Computed values

- monoclinic La2RhGa3 in Cm: r²SCAN absorption of a small sphere in water (400 to 700 nm) 16 μm²/μm³, absorption of a small sphere in water (700 to 1350 nm) 4.9 μm²/μm³
- monoclinic C20H17O2P in Cc: r²SCAN+rVV10 nearest neighbours (C–H) 1.08 Å, nearest neighbours (C–O) 1.22 Å, nearest neighbours (C–C) 1.38 Å, nearest neighbours (P–O) 1.50 Å
- NiGa2Al6 in Immm: r²SCAN interband ε2 (3 eV) 26, interband ε2 (5 eV) 5.4
- cubic CaCu3Ga2Nb2O12 in Pn-3: HSE calculated band gap 3.62 eV